Simulation summary

Calculations on atomic hydrogen adsorbed on the Ir(111) surface with 1.9 preadsorbed acetylacetonate ligands per nm² (1.61 nm² cell, acac: acetylacetonate) with rev-vdW-DF2 (remark: this method missed its lab check on clean surfaces) yield a formation energy relative to H2(g) of -0.48 eV. With HSE06 on r2SCAN geometries, we obtain for a Zn atom (bonded to 4 O; 3.34 Å from the defect) at interstitial H (charge -1; as a hydroxyl; nearest metals Ga at 2.2 Å, Zn at 2.3 Å, Ga at 2.7 Å, Ga at 2.7 Å and In at 3.0 Å) in amorphous InGaZnO4 (remark: such values missed their lab check; a learned potential made the glass; metals trap two of the electrons, and in HSE06 such forms are almost never as stable as charge +1) a ⁶⁷Zn quadrupolar coupling constant C_Q of -15.8 MHz. With PBEsol ΔSCF on r2SCAN geometries, we obtain for the fluorine–vacancy complex (F_O–V_O) in α-Al2O3 (space group #167) (charge +1, atom: F with 4 Al at 1.92 to 2.17 Å, part of the defect) (remark: such values missed their lab check, which had only other elements) a F 1s XPS chemical shift vs. F on the O site (q = +1) of -0.23 eV. Calculations on Hf(NMe2)4 adsorbed on chlorinated monoclinic HfO2(-111), with 2.3 terminal Cl and 6.9 bridging Cl per nm² (coverage 0.76 per nm², intact) with r2SCAN+rVV10 (remark: not checked against measurements) yield an E_ads (negative for stable adsorption) of -0.72 eV. With r2SCAN+rVV10 with PBEsol's Born charges and ε∞, we obtain for rutile-structured TiO2 with Ti-site Zr substitution (1 in 8 f.u.) ((001) film at -2% biaxial strain, space group C2/m, the ideal rutile cell's axes a ≤ b, single domain at 0 K and fixed strain) (remark: this method missed its lab check; functionals disagree on whether it's polar; undoped rutile TiO2 comes out much too soft) a relative permittivity normal to the film between −1 and +1 MV/cm of 227, an induced OOP polarization at a bias field of 1 MV/cm of 19.97 μC cm⁻² and an energy density ∫E dP on charging to 1 MV/cm along the surface normal of 8.61 J/cm³. With r2SCAN+rVV10, we obtain for the reaction Ru(C5H5)* + H2 → RuH(C5H5)* + H* (with that H on an atom that held the fragment) on methylated amorphous SiO2 (a model of SiOCH), with 2.8 Si-CH3 and 1.4 OH per nm², carrying the product of O-H* + RuCp2 → O-Ru(C5H5)* + CpH (1.45 nm² cell) (remark: not checked against measurements; one patch of a glass that a learned potential made; the slab may have a lower form) an activation energy from the adsorbed state of 0.98 eV, a ΔE_TS (vs. separated reactants) of 0.48 eV and a reaction energy from the separated reactants to the adsorbed products of 0.38 eV. With DFT-PBEsol, we obtain for the band of the antisymmetric deformation of CH3 bonded to Si (6 modes per cell) at the reacting site after the step N-H* + SiMe3(NMe2) → N-SiMe3* + HNMe2 on Si(100)-(2×1):H,NH2 (one of each per dimer, NH2 at the same end of every dimer in a row) (1.2 nm² cell) (remark: not checked against measurements; the product may have lower forms) an infrared intensity I_⊥ (per cell, field perpendicular to the surface plane) of 9.4 km/mol. With r2SCAN+rVV10, we obtain for the reaction SiH2Cl* → SiH2* + Cl* (further dissociation; following SiH2Cl2 → SiH2Cl* + Cl*; the grafted Si is bonded to three Cu of the surface) on adsorbate-free Cu(111) (0.88 nm² cell) (remark: not checked against measurements) an activation energy E_a of 0.29 eV and an activation energy for the back reaction of 0.29 eV. With rev-vdW-DF2, we obtain for Mo(111) with adsorbed SiH2Cl2 (remark: some starts fell apart, so it may be short-lived) an adsorption-induced change in zero-point energy of -0.06 eV, a Bader charge on the adsorbate (net) of -0.85 e, a change in work function due to adsorption of one adsorbate per 1.2 nm² of 0.48 eV and a highest harmonic vibrational frequency of the adsorbate of 1384 cm⁻¹. With RPBE on rescaled r2SCAN geometries, we obtain for Cl trapped at a vacancy of Si in RuSi (space group Pm-3m) (Cl next to 8 Ru and 6 Si, including the vacancy's formation, Cl taken from Cl2 gas, removed Si referred to the pure element) (remark: not checked against measurements) a solution energy E_sol excluding zero-point energy of 4.17 eV and a ZPE-corrected solution energy (ZPE from r2SCAN) of 4.19 eV. Calculations on gaseous Ni(OH)(acac) (name: (acetylacetonato)(hydroxo)nickel) with B2GP-PLYP-D3(BJ)//ωB97X-D3(BJ) (remark: not checked against measurements; a ground state's spin is unsure) yield an adiabatic ionisation potential (AIP) of 8.59 eV. Calculations on an O atom (bonded to 4 In; 3.70 Å from the defect) at an O vacancy (charge 0; the missing O was bonded to 3 In; nearest metals In at 2.0 Å, Zn at 2.2 Å, In at 2.4 Å, In at 2.5 Å and In at 2.9 Å) in amorphous indium gallium zinc oxide with an atomic ratio of In:Ga:Zn = 5:1:3 with HSE06 on r2SCAN geometries (remark: such values missed their lab check; a learned potential made the glass; the structure isn't a minimum in HSE06; it may ionize in a larger cell) yield an electric quadrupole coupling constant C_Q of the O-17 nucleus of 4.30 MHz. Calculations on the electron-induced cleavage of a free W(PF3)3 molecule into neutral W(PF3)2, the PF3⁺ fragment ion and 2 outgoing electrons with B2GP-PLYP-D3(BJ)//ωB97X-D3(BJ) (remark: not checked against measurements) yield an E_th (thermochemical, 0 K) of 14.44 eV. With r2SCAN ΔSCF on HSE06 geometries, we obtain for an O atom (bonded to 1 H at 0.97 Å and 2 In at 2.17 to 2.18 Å; bonded to the added H; 5.6 Å into the amorphous In2O3 from the interface) at an O vacancy with added 2 H (charge +4; 2.1 Å into the amorphous In2O3 from the interface) in a stack of amorphous HfO2 on amorphous In2O3 (remark: atoms' shifts narrowly missed their lab check; one small model of the interface; the passivant doesn't stay bonded at the defect) a ΔBE(O 1s) vs. the interior mean of defect-free amorphous In2O3 of 2.52 eV. Calculations on the product complex of the gas-phase ligand exchange WF6 + BH3 → WHF5 + BH2F (singlet) with ωB97M-V//ωB97X-D3(BJ) (remark: not checked against measurements) yield a ΔH(298 K) relative to separated reactants of -25.9 kJ mol⁻¹. Calculations on δ-MoN (space group #186) with r2SCAN+rVV10//rev-vdW-DF2 (remark: not checked against measurements) yield a formation energy from the elements of -0.59 eV/atom. Experiment gives MoN (phase not stated) a formation enthalpy of -70 kJ/mol. Calculations on a free pair of neutral strontium and lanthanum atoms (lowest electronic state found, head-on collision, by centre-of-mass energy) with scalar-relativistic LDA (remark: not checked against measurements) yield a turning-point distance for a collision energy of 1000 eV of 0.700 Å and a turning-point distance for a collision energy of 3000 eV of 0.4987 Å. With optB88-vdW//rev-vdW-DF2, we obtain for Ru(0001) with adsorbed CH3CC(O)CHC (remark: the same calculation in rev-vdW-DF2 missed its lab check) an E_form (ref. CH4(g), H2O(g), H2(g)) of 4.77 eV. With DD-r2SCAN, we obtain for an oxygen vacancy (V_O) in monoclinic ZrO2 (space group #14) (on the O site with 4 Zr neighbours at a mean 2.21 Å, net spin 0 μB at charge 0 and 1 μB at charge -1) (remark: from an extrapolated curve; such values missed their lab check) a reorganisation energy λ for q = -1, starting at the q = 0 equilibrium geometry of 0.66 eV and a Huang–Rhys factor on the q = -1 potential energy surface, starting from the q = 0 structure of 14. With ωB97M-V/SMD//B3LYP-D4, we obtain for F⁻-assisted Si–Ge bond oxidation by H2O2 in water for the SiH2(GeH3)-GeH3 cluster model of SiGe (3 further explicit waters, etchant at 1 mol/L, its parts already together, multistep oxidation) (remark: this method missed its lab check; the change with temperature is unreliable; ωB97M-V's barriers for Ge and SiGe are far above those from measured etch rates) a ΔG‡(80 °C, largest rise from reactants or any earlier minimum) of 116.5 kJ mol⁻¹ and a log10 of the Eyring rate constant per bond (s⁻¹) at 80 °C and 1 M preassociated etchant of -4.4. Calculations on gaseous ZrCl3Br (name: bromotrichlorozirconium) with ωB97X-D3(BJ) yield a zero point energy (ZPE) of 0.129 eV, a lowest normal-mode frequency (harmonic) of 83 cm⁻¹ and an ω_max (harmonic) of 441 cm⁻¹. With DFT-HSE06, we obtain for a dangling bond on an In atom bonded to two P and one O, close to the interface of In-terminated InP(001) with HfO2 (0.9 Å into the InP from interface 2, the lower cation-terminated (001) face of InP against HfO2, total charge +1, reaction: In-H + H in a bond of the channel → bare In + H2) (remark: one path at one site in one model; the bonds that change differ from those named; not checked against measurements) a transition state (TS) energy with the zero set at the non-interacting neutral dangling bond, gas-phase H2 and InP valence-band-edge hole of -0.22 eV. With rev-vdW-DF2, we obtain for the reaction Si3H8* + I* → SiH3SiH2SiH2* + HI* on Si-terminated ZrSi2(021) (axes c < a < b) (remark: the barrier may be too low, as DFT didn't follow the whole path) a breaking Si-H bond distance at the TS of 2.45 Å, a d(H–I) at the transition state for the incipient bond of 1.79 Å, an imaginary frequency of the transition state (magnitude, rigid slab) of 145 cm⁻¹, a Bader charge on the adsorbate in the transition state (net) of -0.39 e and a ZPE correction to the forward barrier of -0.11 eV. With LAK on r2SCAN geometries, we obtain for an O atom (bonded to 2 In and 2 Zn; 2.57 Å from the defect) at an O vacancy holding one H (charge +1; as H on metal; the missing O was bonded to 3 In and 1 Zn; nearest metals Zn at 2.0 Å, In at 2.2 Å, In at 2.5 Å, In at 2.5 Å and In at 3.6 Å) in amorphous indium gallium zinc oxide with an atomic ratio of In:Ga:Zn = 3:1:2 (remark: such values missed their lab check; a learned potential made the glass) an electric quadrupole coupling constant C_Q of the O-17 nucleus of -1.46 MHz. With DFT-PBEsol, we obtain for calcium- and zirconium-codoped wurtzite AlN, with 8.33% and 8.33% of cation sites occupied, respectively ((0001) film at -3% biaxial strain, one quasi-random Al40Ca4Zr4N48 cell) (remark: not checked against measurements) a √(C_33^D/ρ) of 9.81 km/s. Calculations on the aluminum–hydrogen complex (Al_Ga–H_i) in wurtzite GaN (charge +1) with DFT-r2SCAN (remark: such values missed their lab check) yield an initial-state shift in N 1s core-electron binding energy (ΔCEBE) from its perfect-crystal value, for a single atom 1.0 Å from the defect center of 0.74 eV, a N 1s binding-energy shift from the defect-free crystal in the initial-state approximation (average of 2 atoms 2.3 Å from the defect center) of 0.17 eV, an initial-state shift in N 1s core-electron binding energy (ΔCEBE) from its perfect-crystal value, for a single atom 2.7 Å from the defect center of 0.05 eV, an initial-state shift in N 1s core-electron binding energy (ΔCEBE) from its perfect-crystal value, for a single atom 2.8 Å from the defect center of 0.61 eV, a N 1s binding-energy shift from the defect-free crystal in the initial-state approximation (average of 2 atoms 3.7 Å from the defect center) of 0.61 eV and an initial-state shift in N 1s core-electron binding energy (ΔCEBE) from its perfect-crystal value, for a single atom 5.2 Å from the defect center of 0.71 eV. With r2SCAN with HSE06 band edges, we obtain for aluminum-site chromium (Cr_Al) in yttrium aluminum nitride (YAl3N4) (space group #8) (an ordered alloy, on the 2a site with 4 N neighbours at a mean 1.95 Å, with the pure elements as reservoirs) (remark: not checked against measurements) a formation energy with the Fermi level at midgap of 2.16 eV and a most stable charge state with the Fermi level at midgap of 1 e. With DLPNO-CCSD(T)/CBS//B3LYP-D4 plus ωB97M-V/SMD solvation, we obtain for the aqueous cleavage of the Si-P bond of SiH2(OH)-PH2 (a cluster model of phosphorus-doped silicon) by HF (3 further explicit waters, etchant at 1 mol/L, associative path) (remark: this method missed its lab check) a ΔG‡(25 °C, largest rise from reactants or any earlier minimum) of 67.8 kJ mol⁻¹ and a log10 of the reaction rate per bond in 1/s from the Eyring equation at 25 °C with 1 M etchant of 0.9. With ωB97M-V without VV10//ωB97X-D3(BJ), we obtain for gaseous Mg(SiH3)Cl (name: chloro(silyl)magnesium) an electric dipole moment of 1.45 D. With DLPNO-CCSD(T)/CBS//B3LYP-D4 plus ωB97M-V/SMD solvation, we obtain for the aqueous reaction of NH3 with Si(OH)3–NHSiH3 (a molecular model of silicon nitride) to cleave the Si–N linkage (3 further explicit waters, etchant at 1 mol/L, associative path) (remark: this method missed its lab check; the change with temperature is unreliable; ωB97M-V's Si-N barriers are far below those from measured etch rates) a log10 of the reaction rate per bond in 1/s from the Eyring equation at 80 °C with 1 M etchant of -2.2. With r2SCAN+rVV10 on r2SCAN geometries, we obtain for an excess Li atom in non-crystalline Nb2O5 (charge +1, Fermi level at mid-gap, mean over cells' lowest sites) (remark: not checked against measurements; a learned potential made the glass) a solution energy referenced to bulk Li of -3.77 eV and a solution energy referenced to the isolated Li atom of -5.39 eV. Calculations on a Zn atom (bonded to 4 O; 3.96 Å from the defect) at an O vacancy (charge 0; the missing O was bonded to 1 In, 1 Ga and 1 Zn; nearest metals Zn at 1.5 Å, Ga at 1.7 Å, In at 2.1 Å, Ga at 2.9 Å and Zn at 3.5 Å) in amorphous In-Ga-Zn oxide (In:Ga:Zn = 2:1:1) with LAK on r2SCAN geometries (remark: such values missed their lab check; a learned potential made the glass) yield a ⁶⁷Zn quadrupolar coupling constant C_Q of -22.9 MHz.